{"formula": "HgGaTeI", "case": "Cd substituting for Ga in a sheet, 1 in 9", "xc": "SCAN+rVV10", "remark": "doubtful", "conduction band minimum below the vacuum level [eV]": 5.21}
{"formula": "CoNiCuAl2", "sg": "P3m1", "xc": "PET-OMat-S (machine-learned potential)", "bulk elastic modulus [GPa]": 136}
{"formula": "BaAuIn3", "sg": "I4mm", "xc": "DFT (PBEsol)", "DOS within ~0.4 eV of EF [states/eV per atom]": 0.419}
{"formula": "BaSrSeTe", "sg": "R3m, no. 160", "xc": "PET-OMAD-S (machine-learned potential)", "remark": "without LO-TO splitting", "highest optical phonon frequency at Γ [1/cm]": 141}